Calculated properties

| Crystal | Symmetry | Method | Electronic heat capacity coefficient calculated with r2SCAN, after any correction for spin-orbit interaction [mJ/(mol K²)] |
|---|---|---|---|
| YZr4N4 | No. 87 | r2SCAN with the coupling to phonons | 10.57 |